DFT results

[OFR2] CuAgAl2S2Te2 [P1], P1 order with 58% unlike pairs (remark: doubtful: it includes the strain energy of another functional's geometry): relative energy taking the P1 atomic ordering with 67% unlike-species pairs as zero = 16.92 meV per atom
[PBEsol+D3] BeCu2SiTeSe3 [Pm] (remark: doubtful: it includes the strain energy of another functional's geometry): relative energy taking the P1 atomic ordering with 67% unlike-species pairs as zero = 110.2 meV per atom
[PBEsol] CuAgAl2S3Te [P1], ordered P1 structure with 50% unlike-atom pairs: relative energy taking the P1 atomic ordering with 67% unlike-species pairs as zero = 50.02 meV per atom
[HSE06] AgCuGa2Te3Se [Cm] (remark: doubtful: it includes the strain energy of another functional's geometry): relative energy taking the P1 atomic ordering with 67% unlike-species pairs as zero = 20.43 meV per atom